Computed values

Q: What does RPBE on r²SCAN geometries give for gallium on a ruthenium site at a coherent twin boundary (CTB) on (10-11) in Ru (P63/mmc, no. 194) (remark: not checked against measurements)?
A: The segregation energy E_seg at the fault-plane site with the smaller atomic volume, negative if segregation is favourable is -0.433 eV.